At the r2SCAN+U level, orthorhombic BaCoO6Se2 [Pnma] shows a specific isochoric heat capacity c_v at T = 298 K of 0.434 J/g·K.